First-principles data

r2SCAN meta-GGA gives the magnesium rhodium indium germanide Mg₃RhIn₃Ge₂ (space group P6̄2m, hexagonal) an imaginary dielectric function ε2 (interband only) at 3 eV of 20 and an imaginary dielectric function ε2 (interband only) at 5 eV of 6.0.
r2SCAN meta-GGA gives the titanium tantalum aluminum carbide Ti₃TaAl₂C₂ (space group P3m1, trigonal) an imaginary dielectric function ε2 (interband only) at 0.5 eV of 38, an imaginary dielectric function ε2 (interband only) at 0.75 eV of 32, an imaginary dielectric function ε2 (interband only) at 1 eV of 28, an imaginary dielectric function ε2 (interband only) at 1.25 eV of 24, an imaginary dielectric function ε2 (interband only) at 1.5 eV of 20 and an imaginary dielectric function ε2 (interband only) at 2 eV of 14.
r2SCAN meta-GGA predicts that intermetallic Sc₄Ga₅Al (space group P4/m, tetragonal) has an imaginary dielectric function ε2 (interband only) at 0.5 eV of 40, an imaginary dielectric function ε2 (interband only) at 0.75 eV of 37, an imaginary dielectric function ε2 (interband only) at 1 eV of 37, an imaginary dielectric function ε2 (interband only) at 1.25 eV of 30, an imaginary dielectric function ε2 (interband only) at 1.5 eV of 22 and an imaginary dielectric function ε2 (interband only) at 2 eV of 22.
r2SCAN meta-GGA gives intermetallic VW₂Ru₉ (space group P4/mmm, tetragonal) an imaginary dielectric function ε2 (interband only) at 0.5 eV of 117, an imaginary dielectric function ε2 (interband only) at 0.75 eV of 55, an imaginary dielectric function ε2 (interband only) at 1 eV of 62, an imaginary dielectric function ε2 (interband only) at 1.25 eV of 52, an imaginary dielectric function ε2 (interband only) at 1.5 eV of 54 and an imaginary dielectric function ε2 (interband only) at 2 eV of 38.
r2SCAN meta-GGA predicts that NiPdSe3 (space group P21/m) has an imaginary dielectric function ε2 (interband only) at 3 eV of 9.5 and an imaginary dielectric function ε2 (interband only) at 5 eV of 5.0.
r2SCAN meta-GGA gives HfTiGa2 (space group P4/mmm) an imaginary dielectric function ε2 (interband only) at 3 eV of 16 and an imaginary dielectric function ε2 (interband only) at 5 eV of 11.
r2SCAN meta-GGA predicts that intermetallic TaW₅Mo₆ (space group Immm, orthorhombic) has an imaginary dielectric function ε2 (interband only) at 0.5 eV of 35, an imaginary dielectric function ε2 (interband only) at 0.75 eV of 29, an imaginary dielectric function ε2 (interband only) at 1 eV of 32, an imaginary dielectric function ε2 (interband only) at 1.25 eV of 31, an imaginary dielectric function ε2 (interband only) at 1.5 eV of 31 and an imaginary dielectric function ε2 (interband only) at 2 eV of 22.
r²SCAN+rVV10 predicts that the calcium lanthanum telluride CaLaTe₂ (space group P6₃/mmc, hexagonal) has an imaginary dielectric function ε2 (interband only) at 3 eV of 5.2 and an imaginary dielectric function ε2 (interband only) at 5 eV of 9.3.
r2SCAN meta-GGA gives intermetallic MgCu₆Al₆ (space group Immm, orthorhombic) an imaginary dielectric function ε2 (interband only) at 0.5 eV of 121, an imaginary dielectric function ε2 (interband only) at 0.75 eV of 70, an imaginary dielectric function ε2 (interband only) at 1 eV of 54, an imaginary dielectric function ε2 (interband only) at 1.25 eV of 38, an imaginary dielectric function ε2 (interband only) at 1.5 eV of 29 and an imaginary dielectric function ε2 (interband only) at 2 eV of 26.
r2SCAN meta-GGA gives CaY2Ni4Al2 (space group C2/m) an imaginary dielectric function ε2 (interband only) at 3 eV of 9.9 and an imaginary dielectric function ε2 (interband only) at 5 eV of 4.3.
r2SCAN meta-GGA gives intermetallic Pd₃AgAu₄ (space group C2/m, monoclinic) an imaginary dielectric function ε2 (interband only) at 0.5 eV of 33, an imaginary dielectric function ε2 (interband only) at 0.75 eV of 32, an imaginary dielectric function ε2 (interband only) at 1 eV of 32, an imaginary dielectric function ε2 (interband only) at 1.25 eV of 24, an imaginary dielectric function ε2 (interband only) at 1.5 eV of 21 and an imaginary dielectric function ε2 (interband only) at 2 eV of 15.
r2SCAN meta-GGA gives La4O3N (space group Pm-3m) an imaginary dielectric function ε2 (interband only) at 3 eV of 1.6 and an imaginary dielectric function ε2 (interband only) at 5 eV of 2.3.
r2SCAN meta-GGA gives Ca2CuSn3 (space group Pmm2) an imaginary dielectric function ε2 (interband only) at 0.5 eV of 17, an imaginary dielectric function ε2 (interband only) at 0.75 eV of 19, an imaginary dielectric function ε2 (interband only) at 1 eV of 12, an imaginary dielectric function ε2 (interband only) at 1.25 eV of 16, an imaginary dielectric function ε2 (interband only) at 1.5 eV of 13 and an imaginary dielectric function ε2 (interband only) at 2 eV of 23.
r2SCAN meta-GGA gives intermetallic Mg₇Ag₂In (space group P3m1, trigonal) an imaginary dielectric function ε2 (interband only) at 3 eV of 6.5 and an imaginary dielectric function ε2 (interband only) at 5 eV of 1.5.
r2SCAN meta-GGA gives the calcium scandium nickel arsenide Ca₂ScNi₃As₄ (space group P4̄m2, tetragonal) an imaginary dielectric function ε2 (interband only) at 0.5 eV of 48, an imaginary dielectric function ε2 (interband only) at 0.75 eV of 19, an imaginary dielectric function ε2 (interband only) at 1 eV of 11, an imaginary dielectric function ε2 (interband only) at 1.25 eV of 10, an imaginary dielectric function ε2 (interband only) at 1.5 eV of 9.6 and an imaginary dielectric function ε2 (interband only) at 2 eV of 11.
r2SCAN meta-GGA gives Ba3Au3Zn8 (space group C2/m) an imaginary dielectric function ε2 (interband only) at 0.5 eV of 102, an imaginary dielectric function ε2 (interband only) at 0.75 eV of 64, an imaginary dielectric function ε2 (interband only) at 1 eV of 39, an imaginary dielectric function ε2 (interband only) at 1.25 eV of 29, an imaginary dielectric function ε2 (interband only) at 1.5 eV of 23 and an imaginary dielectric function ε2 (interband only) at 2 eV of 14.
r2SCAN meta-GGA gives intermetallic CaCuIn₆ (space group P4/mmm, tetragonal) an imaginary dielectric function ε2 (interband only) at 3 eV of 12 and an imaginary dielectric function ε2 (interband only) at 5 eV of 3.1.
r2SCAN meta-GGA gives YNi4As2 (space group R-3m) an imaginary dielectric function ε2 (interband only) at 3 eV of 10 and an imaginary dielectric function ε2 (interband only) at 5 eV of 8.9.
r²SCAN+rVV10 gives Ta₁₀TeSe₃ (space group P4mm, tetragonal) an imaginary dielectric function ε2 (interband only) at 3 eV of 13 and an imaginary dielectric function ε2 (interband only) at 5 eV of 13.
r2SCAN meta-GGA predicts that PrPtAl (space group Pnma) has an imaginary dielectric function ε2 (interband only) at 0.5 eV of 65, an imaginary dielectric function ε2 (interband only) at 0.75 eV of 61, an imaginary dielectric function ε2 (interband only) at 1 eV of 46, an imaginary dielectric function ε2 (interband only) at 1.25 eV of 37, an imaginary dielectric function ε2 (interband only) at 1.5 eV of 24 and an imaginary dielectric function ε2 (interband only) at 2 eV of 16.
r2SCAN meta-GGA gives intermetallic Sr₂Zn₃Ga (space group Cm, monoclinic) an imaginary dielectric function ε2 (interband only) at 0.5 eV of 56, an imaginary dielectric function ε2 (interband only) at 0.75 eV of 49, an imaginary dielectric function ε2 (interband only) at 1 eV of 40, an imaginary dielectric function ε2 (interband only) at 1.25 eV of 24, an imaginary dielectric function ε2 (interband only) at 1.5 eV of 22 and an imaginary dielectric function ε2 (interband only) at 2 eV of 22.
r2SCAN meta-GGA gives intermetallic La₂RhPd (space group Amm2, orthorhombic) an imaginary dielectric function ε2 (interband only) at 0.5 eV of 19, an imaginary dielectric function ε2 (interband only) at 0.75 eV of 23, an imaginary dielectric function ε2 (interband only) at 1 eV of 25, an imaginary dielectric function ε2 (interband only) at 1.25 eV of 22, an imaginary dielectric function ε2 (interband only) at 1.5 eV of 21 and an imaginary dielectric function ε2 (interband only) at 2 eV of 22.
r2SCAN meta-GGA gives Mg7Pd2Ga2 (space group C2/m) an imaginary dielectric function ε2 (interband only) at 3 eV of 8.7 and an imaginary dielectric function ε2 (interband only) at 5 eV of 3.3.
r2SCAN meta-GGA gives intermetallic La₂Au₃ZnIn₄ (space group P4̄m2, tetragonal) an imaginary dielectric function ε2 (interband only) at 3 eV of 12 and an imaginary dielectric function ε2 (interband only) at 5 eV of 5.8.